Calculated properties

Formula & Symmetry & Theory & Mean nearest-neighbour (NN) distance of lead for a coordination number of 15 [Å] \\
\hline
Ru2Sn3Pb & Fmm2 & r2SCAN & 3.262 \\
Mn-Sn-Pb compound Mn$_2$SnPb$_3$ & Fmm2, no. 42 & PBEsol & 3.322 \\
Pd-In-Pb compound PdInPb & Ima2, no. 46 & r2SCAN & 3.354 \\
Pd-In-Pb compound Pd$_2$In$_3$Pb & Fmm2, no. 42 & r2SCAN & 3.323 \\